Computed values

Ta1 W5 [P-3m1, No. 164] by SevenNet-l3i5 (machine-learned potential) → E_form -0.10 eV/atom
H6 Ir1 Y1 [R-3m, No. 166] by LDA → E_form -0.70 eV/atom
Ba2 Cd1 In2 Mg1 Pt4 [C222, No. 21] by GGA-PBEsol → E_form -0.65 eV/atom
LaY3O6 [R3] by SevenNet-0 (machine-learned potential) → E_form -3.51 eV/atom